RPBE on rescaled r²SCAN geometries gives a freestanding (110) thin film (t = 0.67 nm) of molybdenum [Im$\bar{3}$m] (3 atomic layers, with 7.1 Cl atoms/nm² adsorbed in an ordered layer on the top face, 300 K, current along [1-1-1]) (remark: not checked against measurements; the adsorbed atoms are so close that they probably repel and overlap) a Sharvin conductance per unit width with E$_{F}$ shifted by -0.2 eV of 10.5 G₀/nm, a Sharvin conductance per unit width with E$_{F}$ shifted by -0.1 eV of 10.1 G₀/nm, a Sharvin conductance per unit width with E$_{F}$ shifted by +0.1 eV of 9.92 G₀/nm and a Sharvin conductance per unit width with E$_{F}$ shifted by +0.2 eV of 10.2 G₀/nm.

r2SCAN predicts that a freestanding (10$\bar{1}$0) thin film (t = 1.12 nm) of molybdenum phosphide [P$\bar{6}$m2] (8 atomic layers, unlike faces with the top one P-terminated, 300 K, current along [1-210]) (remark: not checked against measurements) has a Sharvin conductance per unit width with E$_{F}$ shifted by -0.2 eV of 7.29 G₀/nm, a Sharvin conductance per unit width with E$_{F}$ shifted by -0.1 eV of 7.70 G₀/nm, a Sharvin conductance per unit width with E$_{F}$ shifted by +0.1 eV of 7.46 G₀/nm and a Sharvin conductance per unit width with E$_{F}$ shifted by +0.2 eV of 7.01 G₀/nm.

PBEsol gives a free-standing 1.2 nm thick (110) film of CoAl [Pm-3m] (6 atomic layers, with 8.9 H atoms/nm² adsorbed in an ordered layer on the top face, 300 K, current along [1-10]) (remark: not checked against measurements) a Sharvin conductance per unit width with E$_{F}$ shifted by -0.2 eV of 7.35 G₀/nm, a Sharvin conductance per unit width with E$_{F}$ shifted by -0.1 eV of 7.17 G₀/nm, a Sharvin conductance per unit width with E$_{F}$ shifted by +0.1 eV of 6.21 G₀/nm and a Sharvin conductance per unit width with E$_{F}$ shifted by +0.2 eV of 6.21 G₀/nm.

PBEsol on rescaled r²SCAN geometries gives a freestanding (110) thin film (t = 2.95 nm) of ruthenium aluminide [Pm$\bar{3}$m] (14 atomic layers, with 7.9 N atoms/nm² adsorbed in an ordered layer on the top face, 300 K, current along [1-10]) (remark: not checked against measurements; functionals differ widely on its moments) a Sharvin conductance per unit width with E$_{F}$ shifted by -0.2 eV of 32.4 G₀/nm, a Sharvin conductance per unit width with E$_{F}$ shifted by -0.1 eV of 30.9 G₀/nm, a Sharvin conductance per unit width with E$_{F}$ shifted by +0.1 eV of 27.0 G₀/nm and a Sharvin conductance per unit width with E$_{F}$ shifted by +0.2 eV of 23.9 G₀/nm.

PBEsol on rescaled r²SCAN geometries gives a freestanding (100) thin film (t = 1.16 nm) of iridium [Fm$\bar{3}$m] (6 atomic layers, with 6.7 F atoms/nm² adsorbed in an ordered layer on the top face, 300 K, current along [011]) (remark: not checked against measurements) a Sharvin conductance per unit width with E$_{F}$ shifted by -0.2 eV of 20.6 G₀/nm, a Sharvin conductance per unit width with E$_{F}$ shifted by -0.1 eV of 18.5 G₀/nm, a Sharvin conductance per unit width with E$_{F}$ shifted by +0.1 eV of 17.7 G₀/nm and a Sharvin conductance per unit width with E$_{F}$ shifted by +0.2 eV of 17.0 G₀/nm.

PBEsol on rescaled r²SCAN geometries predicts that a freestanding (110) thin film (t = 0.67 nm) of rhodium metal [Fm$\bar{3}$m] (5 atomic layers, with 9.8 F atoms/nm² adsorbed in an ordered layer on the top face, 300 K, current along [001]) (remark: not checked against measurements; functionals differ widely on its moments) has a ballistic conductance normalised to width of 8.88 G₀/nm, a ballistic Landauer conductance per cross-sectional area G/A of 1.03 ×10¹⁵ S/m², a ballistic conductance per area normalized to the bulk value of 0.430, a CRTA conductivity divided by the bulk value at identical τ of 0.170 and a ballistic conductance relative to the clean film along the same crystal direction of 0.653.

r2SCAN predicts that a freestanding (0001) thin film (t = 1.07 nm) of ruthenium [P6$_{3}$/mmc] (5 atomic layers, with 7.9 H atoms/nm² adsorbed in an ordered layer on the top face, 300 K, current along [1-100]) (remark: not checked against measurements) has a Sharvin conductance per unit width with E$_{F}$ shifted by -0.2 eV of 20.2 G₀/nm, a Sharvin conductance per unit width with E$_{F}$ shifted by -0.1 eV of 21.7 G₀/nm, a Sharvin conductance per unit width with E$_{F}$ shifted by +0.1 eV of 21.9 G₀/nm and a Sharvin conductance per unit width with E$_{F}$ shifted by +0.2 eV of 21.8 G₀/nm.

r2SCAN gives a free-standing 2.27 nm thick (111) film of Cu [Fm-3m] (11 atomic layers, 300 K, current along [10-1]) (remark: not checked against measurements) a ballistic conductance normalised to width of 34.6 G₀/nm, a ballistic Landauer conductance per cross-sectional area G/A of 1.18 ×10¹⁵ S/m², a ballistic conductance per area normalized to the bulk value of 1.01 and a CRTA conductivity divided by the bulk value at identical τ of 0.945.

r2SCAN predicts that a freestanding (111) thin film (t = 1.07 nm) of nickel monoaluminide [Pm$\bar{3}$m] (13 atomic layers, both faces Al-terminated, with 7.1 O atoms/nm² adsorbed in an ordered layer on the top face, 300 K, current along [10-1]) (remark: not checked against measurements) has a Sharvin conductance per unit width with E$_{F}$ shifted by -0.2 eV of 7.75 G₀/nm, a Sharvin conductance per unit width with E$_{F}$ shifted by -0.1 eV of 8.34 G₀/nm, a Sharvin conductance per unit width with E$_{F}$ shifted by +0.1 eV of 7.17 G₀/nm and a Sharvin conductance per unit width with E$_{F}$ shifted by +0.2 eV of 7.46 G₀/nm.

RPBE on rescaled r²SCAN geometries predicts that a freestanding (111) thin film (t = 0.61 nm) of cobalt disilicide [Fm$\bar{3}$m] (6 atomic layers, both faces Si-terminated and cut 0.77 Å above the next Co layer, 300 K, current along [10-1]) (remark: not checked against measurements) has a ballistic conductance normalised to width of 8.28 G₀/nm, a ballistic Landauer conductance per cross-sectional area G/A of 1.03 ×10¹⁵ S/m², a ballistic conductance per area normalized to the bulk value of 1.32 and a CRTA conductivity divided by the bulk value at identical τ of 1.06.

r2SCAN predicts that a freestanding (111) thin film (t = 0.71 nm) of scandium trialuminide [Pm$\bar{3}$m] (3 atomic layers, with 3.5 F atoms/nm² adsorbed in an ordered layer on the top face, 300 K, current along [1-21]) (remark: not checked against measurements) has a ballistic conductance normalised to width of 2.60 G₀/nm, a ballistic Landauer conductance per cross-sectional area G/A of 0.284 ×10¹⁵ S/m², a ballistic conductance per area normalized to the bulk value of 0.506 and a CRTA conductivity divided by the bulk value at identical τ of 0.218.